DFT results

formula  symmetry  case  theory  remark  result
ruthenium (Ru)  P6_3/mmc  in shear on (10-10) along [-12-10], other stresses relaxed  RPBE  the same calculation in r2SCAN missed its lab check; in r2SCAN an instability sets in before the peak  ideal shear strength (first maximum of the true stress) 21.2 GPa
aluminum nitride (AlN)  P6_3mc  periodically ordered alloy containing 1 Cd_Al per 8 Al lattice sites, wurtzite structure, neutral Al7CdN8 cell of symmetry P3m1, in shear on (10-10) along [-12-10], other stresses relaxed  RPBE  not checked against measurements; earlier instabilities weren't tested  ideal shear strength (first maximum of the true stress) 14.4 GPa; engineering shear strain γ at the ideal shear strength 24.5 %; solute-induced relative change in the ideal shear strength (ISS) of the host -19.9 %